Calculated properties

[SevenNet-l3i5 (machine-learned potential)] monoclinic SrO6Br2 (Cc), S at the O position (site 6 of 6), 1/24 substitution: energy of substitution = 1.9 eV
[LDA] rhombohedral CaHgO2(11-20) (R-3m), 3.6 Å thick layer: ionization energy = 5.4 eV
[r²SCAN+rVV10] monoclinic Ti3TaC (C2/m), Si at the C position, 1/6 substitution: energy of substitution = 2.9 eV
[PBEsol] monoclinic Fe3CoP4 (Pm), neutral Fe antisite on the P site (site 1 of 4), 32-atom supercell: mean density of states in a window of roughly ±0.4 eV centred on EF = 0.601 states/eV per atom, spin polarization P close to the Fermi level = -12.66 %, net magnetic moment of the simulation cell (spin only) = 6.366 Bohr magnetons, maximum site-projected spin moment = 2.765 Bohr magnetons